Within r2SCAN+rVV10, SnMoS4 (space group P-6m2) (-2.4% biaxial strain in the (0001) plane) is found to have an energy relative to the unstrained structure of 19.60 meV per atom and an average of the two in-plane principal stresses (tension taken as positive) of -6.668 GPa.